{"compound": "Pb3Zn2Se5", "space_group": "No. 160", "method": "r²SCAN+rVV10", "hole mass (harmonic mean over directions) [m_e]": 0.601}
{"compound": "YInGaAlN4", "space_group": "No. 6", "method": "LDA+SOC", "remark": "doubtful: it includes the strain energy of another functional's geometry", "energy of mixing from YGa2AlN4 and YIn2AlN4 in the Pmm2 structure [meV/atom]": 0.912}
{"compound": "Bi2OS2", "space_group": "No. 129", "system": "(001)-plane biaxial strain: +1%", "method": "HSE06+D3", "strain normal to the (001) plane [%]": -0.815}
{"compound": "KAuC2", "space_group": "No. 131", "system": "(001)-plane biaxial strain: -1.2%", "method": "WC", "calculated band gap [eV]": 1.91}
{"compound": "Y4FeRuNi2", "space_group": "No. 139", "method": "DFT-PBEsol", "density of states within about 0.2 eV of the Fermi level [states/eV per atom]": 0.474}
{"compound": "MnZnSe2", "space_group": "No. 166", "method": "LDA+SOC", "remark": "not the ground state", "density of states within about 0.2 eV of the Fermi level [states/eV per atom]": 0.649, "largest spin moment on one atom [μB]": 3.937, "largest orbital moment on one atom, in size [μB]": 0.029}
{"compound": "ZrTiNi2Ge4", "space_group": "No. 99", "system": "P = 20 GPa", "method": "DFT-PBEsol", "remark": "without LO-TO splitting", "highest zone-center phonon [cm-1]": 330}
{"compound": "Li5NBr2", "space_group": "Immm", "method": "DFT-r2SCAN", "lowest optical phonon at the zone centre (negative if imaginary) [cm⁻¹]": 81.92}
{"compound": "PtIrCu2", "space_group": "No. 225", "method": "DFT-PBEsol", "lowest optical phonon at the zone centre (negative if imaginary) [cm⁻¹]": 117.2}
{"compound": "Fe8SbAs2P", "space_group": "Imm2", "method": "DFT-PBEsol", "magnetic moment [μB/atom]": 1.06}
{"compound": "Lu2NS", "space_group": "No. 194", "method": "DFT (LDA)", "density of states within about 0.2 eV of the Fermi level [states/eV per atom]": 0.312}
{"compound": "Ba2GeO4", "space_group": "Ama2", "system": "on the lattice of Sr2GeO4", "method": "DFT-PBEsol", "lowest optical phonon at the zone centre (negative if imaginary) [cm⁻¹]": 46.90, "mean electronic relative permittivity": 3.881, "long-wavelength refractive index (mean over directions)": 1.970, "experiment": "unstrained Ba2GeO4 (orthorhombic, Pnma): refractive index = 1.83 (at 589 nm, least principal value)"}
{"compound": "Ti4N3", "space_group": "No. 65", "method": "PET-OMAD-S (machine-learned potential)", "shear modulus (Hill average) [GPa]": 105.8, "Young's modulus (Hill average) [GPa]": 272.1, "Poisson's ratio (Hill average)": 0.286, "longitudinal speed of sound in a polycrystal [km/s]": 8.175, "transverse speed of sound in a polycrystal [km/s]": 4.475, "elastic Debye temperature [K]": 678.8}
{"compound": "AlB2N3", "space_group": "P3m1", "system": "+2% biaxial strain in the (11-20) plane", "method": "DFT-PBEsol", "remark": "without LO-TO splitting", "highest zone-center phonon [cm-1]": 1113}
{"compound": "RbGaAsH", "space_group": "P3m1", "method": "DFT-r2SCAN", "density [g/cm³]": 4.211, "mean distance to the nearest neighbour [Å]": 2.107, "lattice constant a [Å]": 4.099, "lattice constant c [Å]": 6.264, "mean distance from the Ga site to its first shell of neighbours [Å]": 1.628}
{"compound": "CoPtSi4", "space_group": "No. 123", "method": "DFT (LDA)", "formation energy [eV/atom]": -0.56}